Calculated properties

Within PBE, Si3Sn (P-4m2, No. 115) (+1.6% (001) biaxial strain) is found to have a calculated band gap of 0.4 eV.
Within HSE06@PBE, Ga4SeS3 (P3m1, No. 156) is found to have a calculated band gap of 2.1 eV.
Bi2S3 (R-3m, No. 166) (+1.5% (0001) biaxial strain) was studied in GW (G₀W₀@PBE), where its calculated band gap equals 1.0 eV. When unstrained Bi2S3 (Pnma) is measured, the band gap is 1.3 eV (direct).
CdZnF4 (Cmmm, No. 65) was studied in HSE06@PBE, where its calculated band gap equals 5.3 eV.